Calculated properties

| crystal | system | method | Bader charge of the reacting C atom at the transition state [e] |
|---|---|---|---|
| bare Ru(0001) | reaction Ru(acac)2(CO)2 → Ru(acac)2(CO)* + CO* (Ru(acac)2(CO)2 = bis(acetylacetonato)dicarbonylruthenium) at a full inhibitor layer of acetylacetone (enol) (bound by Hacac → C5H7O2* + ½ H2; 2.5 per nm²), less one molecule per cell,, 1.57 nm² cell | r2SCAN+rVV10 | 0.45 |